Calculated properties

Compound	Space group	System	Method	Remark	Result
D019 Fe3Ga	P63/mmc	Pt substituting for Fe, 16.7% Pt	PBEsol+DMFT	-	maximum dynamically screened moment of a d shell in the paramagnetic state 1.995 μ_B; instantaneous d-shell moment (maximum over sites) 2.455 μ_B
Zn6Sb3AsO12	Pc	-	PBEsol	-	calculated density 4.888 g cm⁻³; ⟨dNN⟩ 1.916 angstrom; unit-cell parameter a 8.308 angstrom; b-axis length 5.274 angstrom; c 16.07 angstrom; β (conventional cell) 98.64 degrees
monoclinic ordered Ba1.5Sr0.5SnO4	Cm	-	SevenNet-l3i5 (machine-learned potential)	-	ΔHf -2.3 eV/atom
rhombohedral Pd3S2(10-11) surface	R32	8.7 Å thick film	TM	-	theoretical band-gap energy 0.0 eV
monoclinic ordered Cd0.5Zn0.5Se0.75Te0.25	Pm	-	HSE06	-	theoretical largest eigenvalue gap in the neighborhood of the Fermi level 1.321 eV; theoretical HOMO-LUMO gap 1.321 eV
rhombohedral Ti2MoCo6Ni3	R3m	neutral molybdenum-on-cobalt antisite (next to 6 Co, 1 Mo, 2 Ni and 3 Ti), 36-atom host supercell	HSE06	-	density of states within about 0.4 eV of the Fermi energy 0.500 states/eV per atom
rhombohedral TiMoC	R3m	substitutional tantalum impurity at the molybdenum site (site 2 of 2), 1 in every 8 substituted	PBEsol	-	substitution energy -0.3 eV
triclinic ordered Ta0.5Nb0.5C	P-1	neutral carbon vacancy (site 5 of 5), 32-site supercell, all Δμ = 0 relative to the elemental phases	TM	doubtful: it includes the strain energy of another functional's geometry	formation enthalpy 0.4 eV
trigonal Ag3In4Sn	P3m1	neutral tin-on-silver antisite (site 1 of 3), 32-site supercell, all Δμ = 0 relative to the elemental phases	PBEsol	doubtful	formation enthalpy -0.1 eV
tetragonal ordered PuSe0.5S0.5	P4/mmm	-	PBEsol	-	density of states within about 0.4 eV of the Fermi energy 2.912 states/eV per atom; spin polarization near EF 89.35 %; G_VRH 44.62 GPa; Young's modulus E in the Hill approximation 113.2 GPa; highest spin moment of any atom 4.954 μ_B; ΔE_mix vs. Fm-3m PuSe and Fm-3m PuS 30.24 meV atom⁻¹
monoclinic ordered W0.5Mo0.5Ge0.25Si1.75	Cm	neutral tungsten vacancy (next to 2 Ge and 8 Si), 36-atom host supercell	vdW-DF3-opt1	-	density of states within about 0.4 eV of the Fermi energy 0.139 states/eV per atom
hexagonal ScTi3In3	P63/m	-	r2SCAN	-	ΔHf -0.3 eV/atom